Calculated properties

ordered ZrSSe₀.₇₅Te₀.₂₅ (P3m1, No. 156) by r²SCAN+D3(BJ) → ΔEf -1.65 eV/atom
CoNi₅ (P-62m, No. 189), +2% biaxial (0001) strain at constant perpendicular cell length by TM → net spin moment 0.86 Bohr magnetons per atom
MoSi2-type Ti2Pd (I4/mmm), +2.25% shear strain between [100] and [001] by PBEsol+DMFT → max. long-lived d moment (PM state) 0.092 μ_B, largest unscreened (instantaneous) d-shell local moment 1.665 μ_B, quasi-particle mass in units of the bare band mass 1.177
HfNi₆Ge₆ (P6/mmm, No. 191), (0001) biaxial strain, ε = +1.5% by DFT-HSE06 → computed bandgap energy 0.00 eV
AuInGeSe₂S₂ (C2, No. 5), ε_[100] = -1.6%, uniaxial by DFT-HSE06 → maximum distance from Ge to its first-shell neighbors 2.369 angstrom, average strain perpendicular to the loading direction 0.361 %
Ti₂HfIr₂CoAl₂ (P-4m2, No. 115) by DFT-PBEsol → ΔEf -0.66 eV/atom
Sc₂AsSe (Pmmn, No. 59) by DFT-HSE06 → ΔEf -1.74 eV/atom
Mg₂ZnAl₂ (P2/m, No. 10) by DFT-r2SCAN → computed bandgap energy 0.00 eV
CuZnHgBSe₄ (I-4, No. 82), ε_[100] = +0.5%, uniaxial by DFT-HSE06 → effective mass of electrons 0.13 m0
Au₈Pb₂Sb (C2/m, No. 12) by PET-MAD-S 1.6 (machine-learned potential) → ΔEf 0.04 eV/atom
Cu3Au-type Pt₃In, ε_[110] = -1.6%, uniaxial by WC → DOS within ~0.2 eV of EF 0.758 states/eV per atom, average electron speed at the Fermi level 3.930 10⁵ m/s
Au₂CuGe₄ (R-3m, No. 166) by BEEF-vdW → ΔEf 0.13 eV/atom